Computed values

PET-MAD-S 1.6 (machine-learned potential) run on LiBeBi [P6₃/mmc] finished: lowest optical-branch frequency at the BZ center (negative for an imaginary mode) = -90.75 1/cm
LDA run on HfPtS₄ [P2/m] finished: volume per atom = 19 Å³/atom
PBEsol run on SiGe [P3m1], -2% uniaxial strain along [0001] finished: volume per atom = 21 Å³/atom
PBEsol run on KLaTi₂O₆ [Amm2], -2% biaxial strain in the (001) plane finished: strain energy = 12.37 meV per atom, average of the two in-plane principal stresses (tension taken as positive) = -8.372 GPa